First-principles data

With PBEsol, we obtain for the cesium copper oxide CsCuO (No. 63) a formation energy of -0.99 eV per atom.
Calculations on the magnesium nickel oxide MgNiO2 (No. 166) (biaxially strained by +2.4% in the (0001) plane, cell otherwise fixed) with PBEsol (remark: doubtful) yield a hole mass (harmonic mean over directions) of 4.180 m_e.
Calculations on intermetallic Ti2CuAl (No. 65) (uniaxial strain ε = +3.6% along [100]) with PBEsol yield a volume of 14.9 Å³ per atom.
Calculations on the yttrium scandium indium nitride YScIn2N4 (No. 5) with PBE yield a density of 6.629 g/cm³, a mean distance to the nearest neighbour of 2.318 Å, a lattice constant a of 6.663 Å, a lattice constant b of 13.29 Å, a lattice constant c of 5.788 Å and a β of the conventional cell of 124.9 °.